Simulation summary

ωB97X-D3(BJ) run on gaseous HfCl2(OMe)⁺, singlet, cation of: dichloro(methoxo)hafnium finished: Hirshfeld charge on the Hf atom = 1.14 e, Hirshfeld charge on each Cl atom = -0.07 e, Hirshfeld charge on the methoxo ligand = 0.00 e
ωB97X-D3(BJ) run on gaseous HfF(OH)2⁻, singlet, anion of: fluorodihydroxohafnium finished: Hirshfeld charge on the Hf atom = 0.06 e, Hirshfeld charge on the F atom = -0.35 e, Hirshfeld charge on each hydroxo ligand = -0.35 e
ωB97X-D3(BJ) run on gaseous HfMe3, name: trimethylhafnium finished: Hirshfeld charge on the Hf atom = 0.63 e, Hirshfeld charge on each methyl ligand = -0.21 e, Hirshfeld spin population on the Hf atom = 0.92, Hirshfeld spin population on each methyl ligand = 0.03
ωB97X-D3(BJ) run on gaseous Hf(CH2SiMe3)Cl3⁺, doublet, rearranged, cation of: trichloro(trimethylsilylmethyl)hafnium finished: Hirshfeld charge on the Hf atom = 0.64 e, Hirshfeld charge on each Cl atom = -0.10 e, Hirshfeld spin population on the Hf atom = 0.10, Hirshfeld spin population on each Cl atom = 0.02